crystal & case & theory & Si-O distance (bond to the leaving group) [Å] \\
\hline
second intermediate in the aqueous cleavage of the Si-O bond of SiF3-OZr(OH)3 (a cluster model of a silicate of Zr) by F⁻ & 3 further explicit waters, etchant at 1 mol/L, associative path; at this point: adduct & B3LYP-D4/C-PCM & 1.668 \\
first intermediate in the aqueous cleavage of the Si-O bond of Si(OH)2-O in the ring Si(OH)2O(SiH2O)2 (a cluster model of strained SiO2) by H3PO4 with H3O⁺ & 3 further explicit waters, etchant at 1 mol/L, its parts already together, associative path; at this point: adduct & B3LYP-D4/C-PCM & 1.669 \\